Computed values

At the DFT (LDA) level, an α-In2Se3-type monolayer of GaInSSe2 (Se-Ga-S-In-Se from the bottom) (the polar form is the one with its fourfold metal below, in a form that is polar, but stacked as AbBaC, on the polar form's lattice) (remark: not checked against measurements) shows an energy relative to the polar form of 12.95 meV per 5-atom cell. According to LAK on r2SCAN geometries, a Ga atom (bonded to 4 O; 3.34 Å from the defect) at an O vacancy with one H 2.6 Å away (charge -1; as H on metal; the missing O was bonded to 3 Ga; the metals nearest to the vacant site are Ga at 1.4 Å, Ga at 1.6 Å, Ga at 2.2 Å, Ga at 3.4 Å and Zn at 3.4 Å) in gallium zinc oxide (amorphous, 2 Ga per 1 Zn) (remark: such values missed their lab check; a learned potential made the glass; metals trap two of the electrons) has a quadrupole coupling C_Q of ⁷¹Ga of -24.0 MHz. According to DFT (LDA), a SrTiO3–SrHfO3 perovskite superlattice with (110) orientation (2/2 cation-layer sequence, fully relaxed, Pc symmetry, pseudocubic axes ordered a ≤ b) (remark: the same calculation in r2SCAN+rVV10 missed its lab check; the cell is polar, so this may be a frozen ferroelectric's response; omits the quantum motion that keeps real SrTiO3 non-polar) has a soft-mode frequency along a of 69 cm-1, a soft-mode frequency along b of 69 cm-1, a soft-mode frequency along c of 158 cm-1, a soft-mode share of the ionic permittivity along a of 0.10, a soft-mode share of the ionic permittivity along b of 0.10 and a soft-mode share of the ionic permittivity along c of 0.22. According to harmonic transition-state theory on RPBE//rev-vdW-DF2, the reaction IrCp(CO)2* → Ir(cyclo[CCHCHCHCH])(CO)2* + H* on Ir(111) precovered with 1.2 (Cp) per nm² (in-plane cell area 1.61 nm²) (remark: an adsorbate's ring lies on the surface, and has nearly left its metal; may be too fast, as any rise to the separated fragments isn't counted) has a log10 of the forward rate constant in s⁻¹ (200 °C) of 6.8, a log10 of the forward rate constant in s⁻¹ (300 °C) of 7.9 and a log10 of the forward rate constant in s⁻¹ (400 °C) of 8.8. At the r2SCAN on HSE06 geometries level, vanadium (V, which isn't a vacancy) on Al's site in wurtzite AlN (P63mc) (charge 0, spin 1, about C3v symmetry, nucleus: Al with 4 N at 1.88 to 1.90 Å, 3.05 Å from the atom with the most spin, mean of 3 alike) (remark: the isotropic part lacks core polarization) shows an isotropic ²⁷Al hyperfine coupling a of 9.58 MHz and an axial ²⁷Al hyperfine coupling b (A∥ = a + 2b) of 0.80 MHz. According to DFT (r2SCAN), an In atom (bonded to 5 O; 3.43 Å from the defect) at an O vacancy (charge 0; the missing O was bonded to 4 In; nearest metals In at 2.0 Å, In at 2.2 Å, In at 2.5 Å, In at 2.5 Å and In at 3.4 Å) in In2O3 in the amorphous phase (remark: not checked against measurements; a learned potential made the glass; it may ionize in a larger cell; with the core hole its sign may differ) has an initial-state In 1s binding-energy shift (relative to its element's mean in the defect-free film) of 0.22 eV and an initial-state In 1s binding-energy shift (relative to the same atom without the defect) of 0.03 eV. According to HSE06 + a hydrogenic model with r2SCAN's band mass, Pb replacing In in wurtzite InN (remark: an unsure finite-size correction; spin-orbit coupling matters here, and is left out; this method missed its lab check) has a transition level above valence band (+1/0) of 0.68 eV and a transition level below conduction band (+1/0) of 0.00 eV. At the DFT (LDA) level, the polar Pca2₁ phase of Hf0.5Zr0.5O2 with 6.25 cat.% Sc and Cl on 3.12% of anion sites (fully relaxed, one Hf15Zr15Sc2O62Cl2 special quasirandom structure (SQS), single-domain, x_1 along the long axis and x_3 along P, with P referenced to fluorite) (remark: not checked against measurements) shows a piezoelectric constant e33 of -1.73 C/m², a piezoelectric constant e31 of -1.30 C/m², a piezoelectric constant e32 of -1.55 C/m², a piezoelectric constant e15 of -0.21 C/m² and a piezoelectric constant e24 of 0.65 C/m². At the hybrid DFT (HSE06) level, F replacing O next to F replacing O in cubic Y2O3 (charge +1, spin 1/2, about C1 symmetry, nucleus: Y with 4 O at 2.19 to 2.30 Å and 2 F at 2.32 to 2.42 Å, with the most spin) (remark: hardly checked against measurements for such a metal; this charge is never the stable one; the orbital term is left out, and may be large; the isotropic part lacks core polarization) shows a principal ⁸⁹Y hyperfine value (smallest in size) of -39.3 MHz, a principal ⁸⁹Y hyperfine value (middle in size) of -39.9 MHz and a principal ⁸⁹Y hyperfine value (largest in size) of -52.2 MHz. According to PBEsol on r2SCAN+rVV10 geometries, an unsupported 6-cation-layer (111) slab cleaved from ferroelectric o-HfO2 (Pca21) (polar axis c, with 1 × (OH⁻ added on the positive face and H⁺ added on the negative face), doped with 1 La for Hf and 1 interstitial H per 45 Å² cell, dopants in the middle layers) (remark: not checked against measurements) has a solution energy (taking up hexagonal La2O3 and H2O and giving off monoclinic HfO2) of 0.469 eV per La. According to hybrid DFT (HSE06), S on O's site next to a vacancy of Hf in monoclinic HfO2 (P21/c) (charge -1, spin 1/2, on the O site with 3 Hf at a mean 2.08 Å, about C1 symmetry, nucleus: O with 3 Hf at 2.03 to 2.18 Å, 5.01 Å from the atom with the most spin) (remark: this charge is never the stable one) has a principal ¹⁷O hyperfine value (smallest in size) of -0.89 MHz, a principal ¹⁷O hyperfine value (middle in size) of -0.96 MHz, a principal ¹⁷O hyperfine value (largest in size) of -5.66 MHz and a core-polarization part of the isotropic ¹⁷O hyperfine coupling of 1.21 MHz. According to r2SCAN+rVV10, the polar Pca2₁ phase of HfO2 with 12.5 cat.% Gd and F on 6.25% of anion sites (zero stress, one Hf28Gd4O60F4 SQS supercell, best unconstrained minimum-energy path found for switching 32 f.u.) (remark: not checked against measurements) has a switching barrier of 59.8 meV per formula unit.